According to rev-vdW-DF2//r2SCAN+rVV10, the reaction Zn(dmae)* + F* + Hdmae(g) → Zn(dmae)2* + HF(g) (dmae = 2-dimethylaminoethoxide) at a top Zn atom (originally bonded to 4 F and 1 O) on (101̄0) surface of fluorinated wurtzite-type ZnO, 11.9 F atoms/nm² (1.34 nm² supercell) (remark: not checked against measurements; the surface is metastable, as it has a lower form) has a reaction energy of the ligand's uptake of -0.19 eV.
At the HSE06 level, an O vacancy near the interface of Si4O5N2 on Si(001) (4.7 Å into the amorphous Si4O5N2 from interface 1, at a site bonded to 2 Si) (remark: one site in one model) shows a net spin moment, q = 0 of 0.00 Bohr magnetons and a d(Si–Si), shortest across the vacancy in the 0 charge state of 2.83 Å.
According to r2SCAN+rVV10, 6-atom Rh cluster on the Ir(111) surface (lowest total energy among the structures sampled, no cluster-surface reaction) (remark: this method missed its lab check; a larger cell may hold a lower, longer shape) has an energy per atom to break the cluster up completely into isolated adatoms on the surface of 0.69 eV, a detachment energy of one atom to an isolated adatom of 1.04 eV, an E_form per atom (vs. bulk metal) of 0.61 eV, an energy released per atom on forming the adsorbed cluster from free gas-phase atoms (positive if exothermic) of 5.18 eV, a fragmentation energy into adsorbed clusters of 4 and 2 atoms of 1.47 eV and a fragmentation energy into adsorbed clusters of 3 and 3 atoms of 1.21 eV.
At the CCSD(T)//ωB97X-D3(BJ) level, the gas-phase ion-pair formation e⁻ + InCl(OEt) → In(OEt)⁺ + Cl⁻ + e⁻ (remark: not checked against measurements) shows a thermochemical threshold at 0 K of 6.76 eV.
At the transition-state theory on rev-vdW-DF2//r2SCAN+rVV10 level, the reaction O-H* + MoO2Cl2 → O-MoO2Cl* + HCl at a full inhibitor layer of trichloro(propyl)silane (bound by Si(nPr)Cl3 + H* → SiC3H7Cl2* + HCl; 2.7 per nm²) on amorphous Al₂O₃ surface bearing 7.2 OH groups per nm² (surface cell area 1.11 nm², p = 10 Pa) (remark: not checked against measurements; from a constrained structure, not a true saddle; one patch of a glass that a learned potential made; the slab has a lower form; with estimated vibrations) shows an Ea(from adsorbed state, 400 °C) in the Arrhenius rate law of 1.05 eV, a base-10 logarithm of the unimolecular rate constant from the adsorbed state in s⁻¹ at 400 °C of 3.6 and a log10 of the reactive uptake coefficient at 400 °C of -9.3.
At the rev-vdW-DF2 level, CH₂CO(ads) on Mo(321) shows a shortest C–Mo bond length between adsorbate and surface of 2.11 Å, a shortest H–Mo bond length between adsorbate and surface of 2.13 Å, a shortest O–Mo bond length between adsorbate and surface of 1.99 Å, a d_max(C-H) within the adsorbate of 1.14 Å, an internal C-C bond length of the adsorbate of 1.48 Å and an intramolecular C–O bond length of the adsorbed species of 1.36 Å.
According to r2SCAN ΔSCF, an In atom (with a share of the trapped electrons; neighbours O at 2.13, 2.13, 2.27, 2.48 and 2.59 Å; nearest metal Zn at 2.86 Å; 4.5 Å from the defect) at interstitial H (charge -1; as a hydroxyl; nearest metals Zn at 2.4 Å, Ga at 2.5 Å, Ga at 2.6 Å, In at 2.8 Å and Ga at 2.8 Å) in amorphous In-Ga-Zn oxide (In:Ga:Zn = 2:1:2) (remark: not checked against measurements; a learned potential made the glass; the structure isn't a minimum in HSE06; it may ionize in a larger cell; metals trap two of the electrons, and in HSE06 such forms are almost never as stable as charge +1; includes a lasting rearrangement of the glass; without the cell's charged background, about 0.2 eV higher per unit of positive charge) has an In 3d chemical shift in binding energy, referenced to the average of all In sites in the defect-free film of -0.52 eV.
At the RPBE on rev-vdW-DF2 geometries level, one Ni atom on free-standing pristine monolayer 1H-NbS2 (remark: not checked against measurements) shows a permeation barrier across the sheet, referenced to the landing site of 2.41 eV.
At the r2SCAN + Boltzmann transport level, B2 AlRu (remark: this method missed its lab check) shows an electron mean free path at 295 K, ρλ/ρph of 8.34 nm and a current-weighted electron MFP at 295 K of 9.03 nm.
According to r2SCAN-D4//ωB97X-D3(BJ), the gas-phase ion-pair formation e⁻ + V(OH)3 → V(OH)2⁺ + OH⁻ + e⁻ (remark: not checked against measurements) has a thermochemical threshold at 0 K of 10.12 eV.
At the r2SCAN + T-matrix level, Ni at an interstitial site in wurtzite AlN (electrically neutral) (remark: not checked against measurements) shows a ν_res for phonon scattering of 4.6 THz.
According to RPBE-D3//r2SCAN+rVV10, AlMe2(OiPr) adsorbed on bare amorphous InGaZnO4 (molecularly adsorbed at 0.86 per nm²) (remark: not checked against measurements; one small patch, and a learned potential made the glass; counts from the monomer, though the vapour can be largely dimers) has an adsorption energy, defined as E(adsorbate/surface) − E(surface) − E(free adsorbate) of -2.94 eV.
At the HISS level, interstitial H near the Si₃N₄/Si(001) interface (0.2 Å into Si, measured from interface 2, 1 N bonds (q = +1), 1 Si bonds (q = -1)) (remark: one site in one model; shallow levels aren't counted; its depth differs with its charge) shows a charge state stable for all Fermi levels in the Si band gap of 1 e.
At the PBE0-D3(BJ) level, gaseous iPr-dad (iPr-dad: 1,4-diisopropyl-1,4-diazabutadiene) shows a permanent electric dipole moment of 0.00 D, a HOMO eigenvalue of -7.44 eV, a computed energy gap between the HOMO and LUMO of 6.04 eV, a ZPVE of 607.8 kJ mol⁻¹ and a standard entropy S° at 298 K of 442 J/(mol K).
According to ωB97M-V//ωB97X-D3(BJ), gaseous B(SH)2 (name: bis(sulfanyl)boron) (remark: not checked against measurements) has a vertical ionization potential of 7.95 eV, an adiabatic ionisation energy of 6.81 eV, an EA_vert of 0.59 eV, an adiabatic electron affinity of 1.15 eV and an anion vertical detachment energy of 1.61 eV.
At the one-shot HSE06 on r2SCAN+rVV10 orbitals and geometries level, a freestanding (111)-oriented film of cubic HfO₂ (P4̄3m, 5 cation layers thick) (at +3% biaxial strain, bare, held to its symmetry) (remark: not checked against measurements) shows an energy of the corresponding bulk at the same strain with respect to unstrained monoclinic (P21/c) bulk of 231.7 meV per cation.
According to transition-state theory on optB88-vdW//r2SCAN+rVV10 (no better than guessing on published processes), the initial uptake of Mo(CO)6 after the inhibitor acetic acid (100 Pa; a full layer wherever it stays) on bare W(110) versus amorphous Si₃N₄ with 4.3 NH₂ and 4.3 NH per nm² (precursor partial pressure 10 Pa) (remark: r2SCAN+rVV10 missed its lab check on sticking probabilities; first steps on ideal surfaces, not a film's selectivity; one patch of a glass that a learned potential made; the slab has a lower form; this approach missed its lab check on selectivity; uptake on W(110) may be too low) has a log10[uptake rate on W(110) / uptake rate on Si₃N₄] at 150 °C of -4.8, a log10[uptake rate on W(110) / uptake rate on Si₃N₄] at 250 °C of -4.3 and a log10[uptake rate on W(110) / uptake rate on Si₃N₄] at 350 °C of -3.9.
At the rev-vdW-DF2 level, Mo/N-terminated β-Mo₂N(001) with adsorbed CH₃NCH₂ (remark: this method missed its lab check) shows an energy of adsorption (negative = exothermic) of -2.50 eV and an E_f [CH₄(g)/NH₃(g)/H₂(g) reference] of 0.61 eV.
At the rev-vdW-DF2//r2SCAN+rVV10 level, the reaction SiHCl3(g) → SiCl3* + H* (dissociative adsorption; SiCl3 goes to the Ge atom and H to the Si atom) at the two atoms of one dimer (bare Si and bare Ge) on bare silicon (001) wafer surface, 2×1 reconstructed (2.36 nm² supercell) (remark: not checked against measurements) shows an adsorption energy before reaction (negative if bound) of -0.40 eV and an energy of the product relative to the separated reactants of -1.91 eV.
At the HSE06 (relaxed in HSE06) level, hydrogen-occupied oxygen vacancy (one H) in a-In-Ga-Zn-O, metal atomic ratio In:Ga:Zn = 2:1:1 (22 sampled electron trap sites, EF at the CBM) (remark: a learned potential made the glass; not checked against measurements) shows a sites stable in the +1 charge state, as a share of all sites of 100 %.
According to ωB97X-D3(BJ), gaseous BCl2(NMe3) (name: dichloro(trimethylamine)boron) has a charge on the B atom from Hirshfeld population analysis (HPA) of -0.04 e, a Hirshfeld charge q(Cl) per atom of -0.17 e, a Hirshfeld charge on the trimethylamine ligand of 0.39 e, an unpaired spin population on boron from Hirshfeld analysis of 0.65, a Hirshfeld Nα − Nβ for each Cl atom of 0.11 and a Hirshfeld spin population on the trimethylamine ligand of 0.14.
According to r2SCAN, polar orthorhombic (Pca21) ZrO2 with Y on 6.25% of the cation sites, compensating vacancies on 1.56% of the O sites and uncompensated vacancies on 1.56% of the O sites (stress-free, one quasi-random Zr30Y2O62 cell, uniform polarization reversal with oxygen crossing the cation planes, through Pbcm) (remark: not checked against measurements) has an energy barrier for polarization reversal of 142.7 meV per formula unit, a ΔE(reversed − initial), same dopant site occupancy of 10.7 meV per formula unit and a Psp (half the switching charge along c) of 68.1 μC/cm2.
At the ωB97X-D3(BJ) level, gaseous Ru(Si(OSiH3)3)(CH3)(chd)(CO)2 (chd: 1,3-cyclohexadiene) shows a permanent dipole moment of 4.62 D.
At the PBEsol level, randomly placed interstitial O atoms in orthorhombic Ni₂Si (No. 62) (concentration of 6.2 per 100 host sites) shows a DOS at EF of 0.40 states/(eV atom).